Calculated properties

ωB97M-V/SMD//B3LYP-D4 run on aqueous cleavage of the Si-O bond of Si(OSi(OH)3)2F-OSi(OH)3 (a cluster model of SiO2) by HF, 3 further explicit waters, etchant at 1 mol/L, associative path (remark: this method missed its lab check) finished: Gibbs energy barrier at 25 °C (largest rise from the reactants or any minimum reached first) = 53.0 kJ/mol, log10 of the Eyring rate per bond in s⁻¹ (25 °C, 1 mol/L of etchant) = 3.5, log10 of the second-order Eyring rate constant per bond in L mol⁻¹ s⁻¹ (25 °C, dilute limit) = 3.5
LC-ωPBE-D3(BJ)/SMD//B3LYP-D4 run on breaking of the Si–O bond in the SiO2 model compound Si(OSiH3)(OH)2-OSiH3 by the HO2⁻ ion (its O–O bond remaining unbroken) under aqueous conditions, 3 further explicit waters, etchant at 1 mol/L, associative path (remark: this method missed its lab check) finished: Gibbs energy barrier at 25 °C (largest rise from the reactants or any minimum reached first) = 72.8 kJ/mol, log10 of the Eyring rate per bond in s⁻¹ (25 °C, 1 mol/L of etchant) = 0.0
r2SCAN-D4/SMD//B3LYP-D4 run on the aqueous cleavage of the Si-N bond of Si(NH2)3-NHSi(OH)3 (a cluster model of silicon nitride) by OH⁻, 3 further explicit waters, etchant at 1 mol/L, associative path (remark: this method missed its lab check; ωB97M-V's Si-N barriers are far below those from measured etch rates) finished: Gibbs energy barrier at 25 °C (largest rise from the reactants or any minimum reached first) = 49.2 kJ/mol, log10 of the Eyring rate per bond in s⁻¹ (25 °C, 1 mol/L of etchant) = 4.2
r2SCAN-D4/SMD//B3LYP-D4 run on splitting of the Ge–N bond of Ge(OH)3-NH2 (a molecular model of the oxidised surface of germanium nitride) on reaction with H3PO4 in water, 3 further explicit waters, etchant at 1 mol/L, associative path (remark: this method missed its lab check) finished: Gibbs energy barrier at 25 °C (largest rise from the reactants or any minimum reached first) = 45.7 kJ/mol, log10 of the Eyring rate per bond in s⁻¹ (25 °C, 1 mol/L of etchant) = 4.8
LC-ωPBE-D3(BJ)/SMD//B3LYP-D4 run on aqueous cleavage of the Si-Ge bond of Si(OSiH3)3-GeH3 (a cluster model of SiGe under its native oxide) by F⁻, 3 further explicit waters, etchant at 1 mol/L, associative path (remark: this method missed its lab check; rough, as its top isn't a saddle; ωB97M-V's barriers for Ge and SiGe are far above those from measured etch rates) finished: Gibbs energy barrier at 25 °C (largest rise from the reactants or any minimum reached first) = 69.8 kJ/mol, log10 of the Eyring rate per bond in s⁻¹ (25 °C, 1 mol/L of etchant) = 0.6
r2SCAN-D4/SMD//B3LYP-D4 run on H3PO4-mediated Si–N bond cleavage in the Si(NHSiH3)(OH)2-NHSiH3 cluster model of SiN_x in water, 3 further explicit waters, etchant at 1 mol/L, associative path (remark: this method missed its lab check; ωB97M-V's Si-N barriers are far below those from measured etch rates) finished: Gibbs energy barrier at 25 °C (largest rise from the reactants or any minimum reached first) = 36.3 kJ/mol, log10 of the Eyring rate per bond in s⁻¹ (25 °C, 1 mol/L of etchant) = 6.4
ωB97M-V/C-PCM//B3LYP-D4 run on the aqueous cleavage of the Si-O bond of Si(OH)2F-OSiH3 (a cluster model of SiO2) by OH⁻, 1 further explicit water, etchant at 1 mol/L, associative path (remark: this method missed its lab check; with so few waters the separated reactants lie too high, so the etchant seems too reactive) finished: Gibbs energy barrier at 25 °C (largest rise from the reactants or any minimum reached first) = 43.6 kJ/mol, log10 of the Eyring rate per bond in s⁻¹ (25 °C, 1 mol/L of etchant) = 5.2
r2SCAN-D4/SMD//B3LYP-D4 run on the aqueous cleavage of the In-N bond of In(OH)F(H2O)-NHIn(OH)2(H2O) (a cluster model of InN) by HF2⁻, 3 further explicit waters, etchant at 1 mol/L, a path on which the metal first binds the new group (remark: this method missed its lab check; the metal has fewer neighbors than in many solids, so may react far more easily than its film; the metal may hold too few waters; ωB97M-V's barriers on metals are below measured ones; forms with a further bridge, which can be much lower, were left out) finished: Gibbs energy barrier at 25 °C (largest rise from the reactants or any minimum reached first) = 70.1 kJ/mol, log10 of the Eyring rate per bond in s⁻¹ (25 °C, 1 mol/L of etchant) = 0.5
ωB97M-V/C-PCM//B3LYP-D4 run on Si–O bond cleavage in the silicon oxynitride cluster model Si(NH2)2(OH)-OSiH3 by OH⁻ in aqueous solution, 3 further explicit waters, etchant at 1 mol/L, associative path (remark: this method missed its lab check) finished: Gibbs energy barrier at 25 °C (largest rise from the reactants or any minimum reached first) = 49.4 kJ/mol, log10 of the Eyring rate per bond in s⁻¹ (25 °C, 1 mol/L of etchant) = 4.1
ωB97M-V/C-PCM//B3LYP-D4 run on aqueous cleavage of the Ge-O bond of Ge(OH)3-OSiH3 (a cluster model of SiGe's oxide) by water (helped by NH3), 3 further explicit waters, etchant at 1 mol/L, associative path (remark: this method missed its lab check) finished: Gibbs energy barrier at 25 °C (largest rise from the reactants or any minimum reached first) = 42.5 kJ/mol, log10 of the Eyring rate per bond in s⁻¹ (25 °C, 1 mol/L of etchant) = 5.3
ωB97M-V/SMD//B3LYP-D4 run on acidic hydrolysis of Si(NH2)3-OSiH3 (a SiON cluster model) at the Si-O bond by H3O⁺ in aqueous solution, 3 further explicit waters, etchant at 1 mol/L, associative path (remark: this method missed its lab check; probably overstates the barrier, as another protonated group would leave first) finished: Gibbs energy barrier at 25 °C (largest rise from the reactants or any minimum reached first) = 103.5 kJ/mol, log10 of the Eyring rate per bond in s⁻¹ (25 °C, 1 mol/L of etchant) = -5.3
ωB97M-V/C-PCM//B3LYP-D4 run on aqueous-phase scission of the Si-C linkage by HF in the Si(OSiH3)2(OH)-CH3 cluster representing a low-κ SiCOH dielectric, 3 further explicit waters, etchant at 1 mol/L, an alternative to the lowest path found, associative path (remark: this method missed its lab check) finished: Gibbs energy barrier at 25 °C (largest rise from the reactants or any minimum reached first) = 180.4 kJ/mol
ωB97M-V/SMD//B3LYP-D4 run on aqueous reaction Y(OH)2(H2O)-OSi(OH)3 + HF (Y–O cleavage, Y silicate cluster model), 3 further explicit waters, etchant at 1 mol/L, an alternative to the lowest path found, a path on which the metal first binds the new group (remark: this method missed its lab check; the metal has fewer neighbors than in many solids, so may react far more easily than its film; the metal may hold too few waters; ωB97M-V's barriers on metals are below measured ones; forms with a further bridge, which can be much lower, were left out) finished: Gibbs energy barrier at 25 °C (largest rise from the reactants or any minimum reached first) = 55.7 kJ/mol
ωB97M-V/C-PCM//B3LYP-D4 run on reaction of the silicon oxynitride model cluster Si(OSiH3)2(NH2)-OSiH3 with HF in water to break the Si–O bond, 3 further explicit waters, etchant at 1 mol/L, an alternative to the lowest path found, associative path (remark: this method missed its lab check; the vibrations don't confirm a saddle) finished: Gibbs energy barrier at 25 °C (largest rise from the reactants or any minimum reached first) = 40.6 kJ/mol
ωB97M-V/SMD//B3LYP-D4 run on reaction of HCl with Ge(OH)3–OSi(OH)3 (model compound for oxidized SiGe) that cleaves the Ge–O linkage in aqueous solution, 3 further explicit waters, etchant at 1 mol/L, its parts already together, associative path (remark: this method missed its lab check) finished: Gibbs energy barrier at 25 °C (largest rise from the reactants or any minimum reached first) = 23.4 kJ/mol, log10 of the Eyring rate per bond in s⁻¹ (25 °C, 1 mol/L of preassociated etchant) = 8.7
DLPNO-CCSD(T)/CBS//B3LYP-D4 plus ωB97M-V/SMD solvation run on In-P bond-breaking step in wet etching of InP (modeled by the In(OH)2(H2O)-PH2 cluster) by liquid water, 3 further explicit waters, in pure water, hydrolysis (remark: this method missed its lab check; rough, as its top isn't a saddle; the metal has fewer neighbors than in many solids, so may react far more easily than its film; the metal may hold too few waters; ωB97M-V's barriers on metals are below measured ones) finished: Gibbs energy barrier at 25 °C (largest rise from the reactants or any minimum reached first) = 99.9 kJ/mol, log10 of the Eyring rate per bond in s⁻¹ (25 °C, in pure water) = -4.7